Simulation summary

Crystal, Symmetry, System, Functional, Remark, Result
"TiO₂:F (rutile, 4 F_O + 1 V_Ti in 8 f.u.)", -, "most favorable arrangement found, cell and ions relaxed, space group C2/m, axes referred to ideal rutile, a ≤ b", r2SCAN+rVV10, this method missed its lab check; undoped rutile TiO2 comes out much too soft, soft-mode frequency (E ∥ a) 71 1/cm; b-axis soft-mode frequency 71 1/cm; soft phonon frequency for polarization along c 71 1/cm; fractional soft-mode contribution to ε_ion along a 0.38; soft-mode fraction of the ionic dielectric constant along b 0.38; proportion of the ionic dielectric response along c arising from the soft phonon 0.21
diamond cubic silicon, "Fd3̄m, cubic", "vanadium at a substitutional site, -1 charge state with 2 unpaired e⁻, excluding scattering by free carriers", HSE06 (partly with r2SCAN force constants) + T-matrix and Boltzmann transport, "the same calculation in r2SCAN missed its lab check on dopants that give free carriers; leaves out scattering by the defect's spin or reorientation; from a small supercell, whose images affect the defect strongly", "κL at room temperature with 1 × 10¹⁷ defects/cm³ 173 W m⁻¹ K⁻¹; lattice thermal conductivity at room temperature for a defect concentration of 1 × 10¹⁸ cm⁻³ 169 W m⁻¹ K⁻¹; kL (300 K, defect conc. 1e19 cm⁻³) 145 W m⁻¹ K⁻¹; lattice heat conductivity for 1 × 10²⁰ defects per cubic centimetre at room temperature 87.1 W m⁻¹ K⁻¹; phonon thermal conductivity at room temperature and a defect density of 1 × 10²¹ cm⁻³ 33.7 W m⁻¹ K⁻¹"